DFT results

Calculations on AgTaWO6 (space group Ima2, orthorhombic) with DFT-HSE06 yield a calculated smallest direct band-gap energy E_g,dir of 4.22 eV and a calculated band gap including spin-orbit coupling of 3.81 eV.